First-principles data

MgY₂Zn₄ [C2/m] by PET-MAD-S 1.6 (machine-learned potential) → bulk modulus 62 GPa
Ca₄H₂F₂BrCl₃ [Fmm2] by rVV10 → bulk modulus 43 GPa
Al₂InB₃P₃Sb₃ [P31m] by DFT-PBEsol → bulk modulus 86 GPa
RbKPtTe₂ [Imm2] by hybrid DFT (HSE06) → bulk modulus 24 GPa
HfTiN₂ [P6₃/mmc] by PET-OMAD-S (machine-learned potential) → bulk modulus 246 GPa
MnCo₃Al₄ [P4/mmm] by PET-OMat-S (machine-learned potential) → bulk modulus 162 GPa
Zr₃Ti₂N₅ [Immm] by DFT-PBEsol → bulk modulus 275 GPa
Zr4Zn2In5 [P2/m] by PET-OMat-S (machine-learned potential) → bulk modulus 86 GPa
Co3PdNi2 [P3m1] by EAM (force field) → bulk modulus 174 GPa
Fe₂CoNi₄ [I4/mmm] by MACE-MPA-0 (machine-learned potential) → bulk modulus 179 GPa
Pt₄PdCu₇ [P3̄m1] by HSE12s → bulk modulus 172 GPa
ZrTi₅Co₄Si₆ [Amm2] by MACE-MPA-0 (machine-learned potential) → bulk modulus 172 GPa
La₄As₂TeS [Imma] by PET-OMAD-S (machine-learned potential) → bulk modulus 70 GPa
AgGaP₂SeS₅ [P1] by MACE-MPA-0+D3(BJ) (machine-learned potential) → bulk modulus 33 GPa
Pb₃STeSe [C2/m] by DFT (r2SCAN) → bulk modulus 49 GPa
hafnium germanate [I4₁/amd] by DFT-PBEsol → bulk modulus 213 GPa [lab value: HfGeO4 (I41/a): bulk modulus 242 GPa]